Relaxed structures from a DFT study of Cu substituting for Mo at the coincidence interface of tetragonal MoSi2(110) with bcc Ta(110)

They can include metastable forms and reference structures, such as a clean host or a free molecule. Learned potentials proposed many of the starting structures, and made any amorphous part.

A slab (CuMo35Si72Ta56), relaxed in r2SCAN with the first 32 atoms held:
164
Lattice="-4.5389 7.8367 0 -9.0132 -7.8367 0 0 0 33.63" pbc="T T F"
Ta -7.262 -4.16 13.429
Ta -6.917 -1.425 13.429
Ta -9.532 -0.241 13.429
Ta -9.186 2.494 13.429
Ta -10.166 -5.785 13.518
Ta -9.808 -2.969 13.505
Ta -4.371 -2.615 13.505
Ta -12.436 -1.866 13.518
Ta -1.448 -0.833 13.539
Ta -4.013 0.201 13.518
Ta -12.078 0.949 13.505
Ta -6.64 1.304 13.505
Ta -3.718 3.086 13.539
Ta -6.283 4.119 13.518
Si -9.293 -4.246 15.746
Si -4.886 -1.339 15.746
Si -11.563 -0.327 15.746
Si -7.155 2.58 15.746
Si -7.067 -5.445 15.807
Si -4.843 -4.058 15.807
Mo -7.089 -2.792 15.85
Si -9.337 -1.526 15.807
Si -7.112 -0.139 15.807
Si -2.609 -0.108 15.824
Mo -9.359 1.126 15.85
Si -2.557 2.36 15.824
Si -4.878 3.811 15.824
Si -4.827 6.279 15.824
Mo -9.31 -6.771 15.909
Mo -11.58 -2.852 15.909
Mo -4.868 1.186 15.909
Mo -7.138 5.105 15.909
Cu -4.033 0.302 4.607
Ta -2.921 -1.62 6.449
Ta -8.7 -5.037 6.503
Ta -11.275 -3.902 6.484
Ta -5.809 -3.365 6.48
Ta -8.382 -2.232 6.494
Ta -10.967 -1.117 6.501
Ta -5.552 -0.585 6.491
Ta -13.54 -0.004 6.484
Ta -8.083 0.571 6.479
Ta -2.516 1.166 6.501
Ta -10.654 1.683 6.494
Ta -5.145 2.214 6.451
Ta -7.732 3.384 6.485
Ta -4.875 5.034 6.489
Ta -10.13 -5.864 8.808
Ta -7.246 -4.191 8.769
Ta -9.837 -3.072 8.773
Ta -4.35 -2.507 8.751
Ta -6.95 -1.401 8.794
Ta -1.454 -0.831 8.764
Ta -9.52 -0.27 8.768
Ta -4.035 0.29 8.761
Ta -12.101 0.842 8.772
Ta -6.612 1.409 8.752
Ta -9.193 2.531 8.752
Ta -3.716 3.085 8.764
Ta -6.303 4.209 8.759
Ta -3.414 5.877 8.766
Ta -8.705 -5.016 11.098
Ta -5.779 -3.348 11.096
Ta -8.402 -2.235 11.101
Ta -2.882 -1.683 11.127
Ta -10.981 -1.095 11.094
Ta -5.47 -0.568 11.095
Ta -0.021 0.018 11.133
Ta -8.048 0.573 11.095
Ta -2.585 1.126 11.115
Ta -10.664 1.683 11.097
Ta -5.145 2.231 11.128
Ta -7.738 3.35 11.086
Ta -2.292 3.939 11.132
Ta -4.857 5.045 11.105
Si -8.207 -6.077 18.089
Mo -10.46 -4.768 18.096
Mo -5.955 -4.752 18.063
Si -8.207 -3.463 18.065
Si -10.475 -2.159 18.086
Si -5.97 -2.121 18.064
Mo -12.729 -0.851 18.095
Mo -8.224 -0.833 18.062
Mo -3.719 -0.816 18.093
Si -10.478 0.455 18.062
Si -5.973 0.493 18.089
Si -1.452 0.475 18.099
Si -8.24 1.797 18.062
Si -3.714 1.777 18.101
Mo -5.988 3.102 18.09
Si -8.242 4.411 18.089
Si -3.721 4.393 18.099
Si -5.984 5.695 18.1
Si -7.072 -5.397 20.343
Si -9.35 -4.104 20.348
Si -4.84 -4.105 20.342
Mo -7.088 -2.791 20.343
Si -9.339 -1.48 20.34
Si -11.622 -0.185 20.345
Si -7.107 -0.188 20.34
Mo -9.359 1.126 20.341
Si -7.096 2.438 20.347
Si -4.846 6.358 20.349
Mo -9.336 -6.711 20.356
Mo -11.604 -2.792 20.354
Si -4.824 -1.479 20.352
Si -2.594 -0.188 20.355
Mo -4.847 1.132 20.35
Si -2.574 2.439 20.351
Si -4.861 3.731 20.351
Mo -7.112 5.04 20.35
Si -8.221 -6.062 22.616
Mo -10.467 -4.752 22.611
Mo -5.959 -4.749 22.608
Si -8.204 -3.439 22.612
Si -10.484 -2.144 22.608
Si -5.964 -2.141 22.628
Mo -12.742 -0.829 22.607
Mo -8.223 -0.837 22.604
Mo -3.708 -0.833 22.597
Si -10.479 0.479 22.604
Si -5.958 0.473 22.608
Si -1.451 0.475 22.635
Si -8.242 1.773 22.602
Si -3.719 1.769 22.611
Mo -5.978 3.085 22.618
Si -8.235 4.402 22.609
Si -3.712 4.397 22.608
Si -5.996 5.698 22.61
Mo -11.602 -2.789 24.842
Mo -9.364 1.124 24.84
Mo -9.351 -6.715 24.883
Si -7.069 -5.403 24.902
Si -9.357 -4.099 24.903
Si -4.84 -4.113 24.883
Mo -7.076 -2.787 24.881
Si -9.334 -1.47 24.887
Si -4.794 -1.463 24.934
Si -11.632 -0.195 24.888
Si -7.112 -0.184 24.88
Si -2.622 -0.203 24.937
Mo -4.837 1.115 24.85
Si -7.091 2.441 24.89
Si -2.574 2.448 24.885
Si -4.862 3.73 24.891
Mo -7.117 5.056 24.851
Si -4.841 6.355 24.882
Mo -5.945 -4.775 27.043
Mo -10.481 -4.726 27.044
Mo -12.735 -0.849 27.041
Mo -8.232 -0.817 27.039
Mo -5.976 3.084 27.021
Si -10.502 -2.149 27.102
Si -10.464 0.484 27.1
Si -5.957 0.517 27.091
Si -8.261 1.761 27.124
Si -3.757 1.788 27.092
Si -8.195 4.379 27.092
Si -3.691 4.409 27.126
Si -5.995 5.65 27.092
Si -8.258 -6.084 27.166
Si -8.168 -3.418 27.164
Si -6.003 -2.17 27.158
Si -1.411 0.505 27.16
